{"compound": "the aqueous cleavage of the Si-Cl bond of Si(SiH3)3-Cl (a cluster model of silicon after a halogen's etch) by HF2⁻", "system": "no further explicit waters, etchant at 1 mol/L, associative path", "method": "LC-ωPBE-D3(BJ)/SMD//B3LYP-D4", "remark": "this method missed its lab check; no saddle was found, so a constrained structure stands in for it; in ωB97M-V/SMD it lies below a neighboring minimum, so is no barrier from that side; with so few waters the separated reactants lie too high, so the etchant seems too reactive", "activation free energy ΔG‡ from the isolated reactants to TS1 at 25 °C (H transfer with formation of the Si-F bond) [kJ mol⁻¹]": 30.0}
{"compound": "GaAs", "space_group": "F-43m", "system": "interstitial Li at the perfect screw dislocation, Burgers vector 1/2⟨110⟩, line along ⟨110⟩, core structure: glide set, reconstructed with a double period, one defect per 16.0 Å of line", "method": "r2SCAN meta-GGA", "nearest-neighbor distance of Li at the dislocation core, charge state 0 [Å]": 2.65, "Löwdin charge on Li at the dislocation core in charge state 0 [e]": 0.75, "local magnetic moment of Li at the dislocation core, charge state 0 (Hirshfeld partitioning) [μ_B]": 0.01, "separation between the most favourable binding site and the centre of the dislocation core in charge state 0 [Å]": 1.4, "excess Voronoi volume of its most stable site in the clean dislocation core, for charge state 0 [%]": 5.4}